First-principles data

According to vdW-DF-cx, bismuth tantalate [Cmmm, #65] (remark: without LO-TO splitting) has a top zone-centre optical mode of 764 cm^-1.